DFT results

compound  space group  case  theory  remark  result
In5NP2As2  R3m  -  MACE-MPA-0 (machine-learned potential)  -  Hill-averaged shear modulus G$_H$ 24.10 GPa; E$_{VRH}$ 64.43 GPa; elastic stiffness constant C$_{11}$ 102.6 GPa; elastic stiffness constant C$_{12}$ 49.08 GPa; elastic stiffness constant C$_{13}$ 42.52 GPa; elastic stiffness constant C$_{33}$ 119.5 GPa
trigonal Pt$_3$SSe$_3$Te$_2$  P3m1  (0001) biaxial strain, ε$_∥$ = +1.5%, ε$_⊥$ = 0  DFT-PBE  doubtful  electronic DOS in a window of about ±0.2 eV centered on the Fermi energy 0.289 states/eV per atom
rhombohedral ordered MnTe$_{0.75}$Se$_{0.25}$  R$\bar{3}$m  uniaxially strained by +0.75% along [0001]  DFT-PBEsol  -  largest single-site spin moment (m$_{max}$) 3.941 Bohr magnetons; E$_{strained}$ − E$_{unstrained}$ 0.167 meV per atom; uniaxial stress σ (positive in tension) 0.479 GPa
Ti$_2$N$_2$ClBr  -  two-dimensional (2D) nanosheet  DFT (LDA)  -  computed minimum direct energy gap 1.384 eV